- O vacancy with added H near the interface of La-doped HfO2/SiO2 on Si(001), 0.2 Å into the amorphous HfO2 from interface 2, the first interface of SiO2 with HfO2: HSE06 (remark: one site in one model; includes a wider rearrangement of the stack; not checked against measurements) energy required to remove the H atom to a free neutral atom at fixed defect charge +1 3.54 eV
- an adlayer of Al(CH3) on Rh(211), 1.07 nm² cell: rev-vdW-DF2 (remark: not checked against measurements) E_form per adsorbate (mean, 10.3 nm⁻², reference states Al(s), CH4(g), H2(g)) -1.31 eV, E_form per adsorbate (mean, 11.2 nm⁻², reference states Al(s), CH4(g), H2(g)) -1.13 eV
- ring-C6 adsorbed on Ru/Si-terminated CsCl-type RuSi(110), ring-C6: a ring of bare carbon atoms: r2SCAN+rVV10//rev-vdW-DF2 (remark: the same calculation in rev-vdW-DF2 missed its lab check; the surface itself rearranges) E_form using CH4 gas and H2 gas as references 12.86 eV
- pristine Ru(0001), reaction HfCp(NMe2)3 → Hf(C5H5)(NMe2)2* + NMe2* (HfCp(NMe2)3 = (cyclopentadienyl)tris(dimethylamido)hafnium) at a full inhibitor layer of 1,3-dimethylimidazol-2-ylidene (bound by IMe → C5H7N2* + ½ H2; 3.8 per nm²), less one molecule per cell,, A = 1.57 nm², P = 10 Pa: transition-state theory on rev-vdW-DF2//r2SCAN+rVV10 (remark: not checked against measurements; with estimated vibrations) lg(k/s⁻¹) for the reaction starting from the adsorbed state, 250 °C -18.8
- bixbyite indium oxide, indium vacancy, charge +1, spin 1, on the In site with 6 O at a mean 2.19 Å, about C1 symmetry, nucleus: In with 6 O at 2.13 to 2.20 Å, 2.17 Å from the atom with the most spin: HSE06 (remark: a lower, rearranged state exists; the state is in doubt; the isotropic part lacks core polarization) principal ¹¹⁵In hyperfine coupling constant of smallest magnitude -59.0 MHz, A(¹¹⁵In) principal value (second largest in magnitude) -60.0 MHz, ¹¹⁵In hyperfine A-tensor eigenvalue with the largest absolute value -60.7 MHz
- freestanding (101)-oriented rutile SnO2 (P42/mnm) film 6 cation layers thick, -2% in-plane biaxial strain, unpassivated: LDA on r2SCAN+rVV10 geometries (remark: not checked against measurements) surface formation energy (mean of both faces, relative to the equally strained crystal) 1.75 J/m2, energy relative to the bulk rutile (P42/mnm) phase without strain 490.4 meV per cation, energy of the equally strained crystal that it was cut from relative to the bulk rutile (P42/mnm) phase without strain 16.0 meV per cation, absolute vacuum-level difference between the two surfaces 0.00 eV
- dissociative electron attachment to gas-phase PCl2(SH) producing PCl2⁻ and SH: ωB97M-V//ωB97X-D3(BJ) (remark: not checked against measurements) thermochemical threshold at 0 K 1.04 eV
- tungsten carbide (WC) (space group No. 187), silver hopping between interstitial positions: HSE06 on r2SCAN geometries (remark: not checked against measurements; a hybrid on so coarse a k-mesh is unreliable in a metal) activation energy for migration within the (001) plane 1.95 eV
- gaseous Ir(CO)(CNMe), name: carbonyl(methyl isocyanide)iridium: ωB97X-D3(BJ) Hirshfeld charge q(Ir) -0.13 e, Hirshfeld charge on the CO ligand -0.06 e, Hirshfeld charge on the methyl isocyanide ligand 0.18 e, integrated spin density on the Ir atom (Hirshfeld partitioning) 1.02, Hirshfeld spin on the bound CO -0.02, Hirshfeld spin population on the methyl isocyanide ligand 0.00
- amorphous SiO2 with 4.1 OH per nm², reaction O-H* + RuO4 → O-RuO3(OH)* at a full inhibitor layer of trimethoxy(phenyl)silane (bound by SiPh(OMe)3 + H* → SiC8H11O2* + CH4O; 2.1 per nm²), 1.45 nm² cell, gas at 10 Pa: transition-state theory on HSE06-D3(BJ)//r2SCAN+rVV10 (remark: not checked against measurements; one patch of a glass that a learned potential made; the slab has a lower form; with estimated vibrations) lg(k/s⁻¹) for the reaction starting from the adsorbed state, 250 °C -3.3
- regular Si-Si bond near the interface of SiO2 on Si(001) under 1.5% biaxial tension, 1.6 Å into the Si from interface 1, at a site bonded to 1 O + 3 Si, Fermi level at the VBM of Si: HISS (remark: one site in one model; not checked against measurements) formation energy from the neutral site as built, charge 0 0.00 eV
- CuAu-ordered GaAlAs2 (space group P-4m2), Na on Ga's site, an ordered alloy: HSE06 (remark: may be too deep) acceptor level (0/-1) above Ev 0.30 eV, acceptor level (0/-1) below Ec 1.54 eV, double acceptor level (-1/-2) above Ev 0.72 eV, double acceptor level (-1/-2) below Ec 1.12 eV